Calculated properties

formula; symmetry; system; theory; remark; net magnetization [μB per atom]
Hf₂TiVO₈; Imm2; -; TPSS; -; 0.08
Co₂Fe₂PdPtNi₂; P2/m; -; r2SCAN; -; 1.54
Mn₆Co₅Ni (001); Immm; 18.0 Å film; r2SCAN; -; 2.29
Mn2CoNi; I-4m2; (100) surface, 7.0 Å film; PBEsol; doubtful; 0.91
chromium gallium carbide (11-20); R-3m; 8.5 Å film; WC; -; 0.61
CoNiCu₂ (11-20); P-6m2; 7.4 Å film; r2SCAN; -; 0.57
K₂NiO₂; -; (110) slab, about 11 Å thick, with Fe for the outermost Ni; HSE06; -; 0.60
Sc2RuIr; -; (110) film, about 9 Å thick, with Co for the outermost Ir; HSE06; -; 0.27